[r²SCAN+SOC] Cd4Te3Se (P-43m, #215), n-type conduction: S (600 K, doping 1e+18 cm⁻³) = -284 μV/K, S (600 K, doping 1e+19 cm⁻³) = -120 μV/K